Computed values

Q: What does HSE06-D3(BJ)//r²SCAN+rVV10 with a ωB97M-V cluster correction give for the etch step (*N)2(*NH)Si(CF3) + HCl(g) → (*N)2(*NH)SiCl + CHF3(g) (HCl replacing CF3) on (0001) face of beta-Si3N4 carrying 6.0 NH2 and 6.0 NH groups per square nanometer (1.50 nm² cell) (remark: not checked against measurements; a proton is already shared or passed in the adsorbed state)?
A: The pre-reaction adsorption energy (negative = favorable) is -0.99 eV.

Q: What does RPBE//r²SCAN+rVV10 give for the etch step (*Si)2SnCl2 + Cl2(g) → (*Si)SnCl3 + *SiCl (Cl2 breaking the Sn-Si back bond; once the site has reacted with 1 Cl2; Sn in place of the reacting Si atom) on Si(100)-(2×1):Cl with one Cl per dimer atom (1.18 nm² cell) (remark: not checked against measurements; includes the strain of a crowded layer)?
A: The pre-reaction adsorption energy (negative = favorable) is 0.10 eV.

Q: What does r²SCAN+rVV10 give for the etch step (*O)3SiF + H2O(g) → (*O)2SiF(OH) + *OH (H2O breaking the Si-O back bond) on amorphous SiO2 surface with 4.1 fluorine atoms per square nanometer (at the Si that starts bonded to F at 1.56, O at 1.61, O at 1.62 and O at 1.64 Å, whose 1.62 Å bond breaks, 1.45 nm² cell) (remark: not checked against measurements; one patch of a glass that a learned potential made; one site of one small amorphous model; the surface is metastable, as it has a lower form)?
A: The pre-reaction adsorption energy (negative = favorable) is -0.34 eV and the reaction energy ΔE_r (product relative to isolated reactants) is -1.02 eV.

Task: estimate the HSE06-D3(BJ)//r²SCAN+rVV10 result for the reaction PH2C(CH3)3(g) → PHC(CH3)3* + H* (dissociative adsorption) at the two atoms of one dimer (bare Ge and bare Ge) on clean Ge(001)-(2×1) surface (2.56 nm² cell) (remark: not checked against measurements).
Answer: adsorption energy prior to reaction, negative for binding -1.69 eV and ΔE_rxn from the separated reactants to the product -1.84 eV